We ran CCSD(T)//ωB97X-D3(BJ) on gas-phase negative ion formation via e⁻ + TiCl3I → TiCl2I⁻ + Cl (remark: not checked against measurements; a large triples correction) and found that its thermochemical threshold E_th(0 K) is 1.83 eV.
When gaseous Sn(allyl)2 (name: bis(allyl)tin) is calculated with ωB97X-D3(BJ), the Hirshfeld partial charge on tin is 0.24 e, the least positive Hirshfeld charge on one allyl ligand is -0.18 e and the most positive Hirshfeld charge on one allyl ligand is -0.06 e.
We ran ωB97M-V//r2SCAN+rVV10 with a CCSD(T) cluster correction on the reaction H* + H* → H2(g) (recombinative desorption) at the two atoms of one dimer (Si-H and Si-H) on H-covered Si0.75Ge0.25(001)-2×1, strained to the lattice of Si (−1.0%) (2.36 nm² cell) (remark: not checked against measurements; one random arrangement of the alloy) and found that its ΔE_rxn (separated products) is 2.23 eV, its ΔE_rxn (adsorbed products, before desorption) is 2.18 eV and its desorption energy E_des (gaseous product) is 0.05 eV.
When vanadium aluminum carbide MAX phase (cell and coordinates from the r²SCAN meta-GGA) is calculated with HSE06 + Boltzmann transport with a constant relaxation time (remark: the same calculation in r2SCAN missed its lab check on Hall coefficients for a constant mean free path; a component's sign depends on the scattering that is assumed; so anisotropic that a polycrystal's value can lie far from the mean), the ordinary Hall coefficient for B ∥ a and ω_cτ ≪ 1 at 295 K (R_H < 0 for electrons) is -2.68 ×10⁻¹⁰ m³/C, the ordinary weak-field Hall coefficient at 295 K with the field along the c axis (negative for electron-like carriers) is 0.077 ×10⁻¹⁰ m³/C and the direction-averaged ordinary low-field Hall coefficient R_H at 295 K (negative for electrons) is -1.76 ×10⁻¹⁰ m³/C.
When Si(100)-(2×1) with one Cl on each dimer atom and adsorbed HF (adsorbed without dissociation, 0.85/nm²) is calculated with RPBE-D3//r2SCAN+rVV10 (remark: not checked against measurements), the adsorbate binding energy E_b (more negative = stronger binding) is -0.07 eV.
We ran DD-r2SCAN on a Rh-for-Ga substitution in IGZO in P2/m, No. 10 (ordered cation sublattice, most stable configuration taken separately for each charge state) (remark: not checked against measurements) and found that its relaxation volume in charge state +1 with the Fermi level at the valence band maximum is 5.3 Å3 and its trace of the relaxation volume tensor for q = +1, E_F at the CBM is 9.0 Å3.
When the reaction Si-N + HF → Si-F + H-N of one molecule with one Si-N bond in amorphous Si3N4 (at one 1.75 Å bond picked as typical, with the attacked Si bonded to 4 N, and the leaving N to 3 Si at angles of 113° and 123° to the bond) is calculated with r2SCAN+rVV10 (remark: this method missed its lab check on reaction energies; a learned potential made the glass; other bonds change too; the molecule splits at another bond first; the attacked bond doesn't fully break), the Δ_rE relative to the infinitely separated molecule and glass, negative if exoergic is -0.17 eV.
When isolated Cu atom on defective free-standing ML 1T-HfS2 (one V_S, upper S sublayer) (adsorbed from above, 47-atom sheet supercell) is calculated with HSE06+rVV10 on r2SCAN+rVV10 geometries (remark: the spin state depends on the k-mesh), the E_HOMO − E_vac (atom side) is -5.06 eV and the energy of the lowest unoccupied state referenced to the atom-side vacuum level is -4.75 eV.